{"compound": "amorphous SiO2 with 4.1 OH/nm²", "system": "RuO4 adsorbed on a full inhibitor layer of (dimethylamino)trimethylsilane (bound by SiMe3(NMe2) + H* → SiC3H9* + C2H7N; 2.8 per nm²), surface cell area 1.45 nm²", "method": "rev-vdW-DF2//r2SCAN+rVV10", "remark": "not checked against measurements; one patch of a glass that a learned potential made; the slab has a lower form", "molecular adsorption energy (negative if bound) [eV]": -0.19}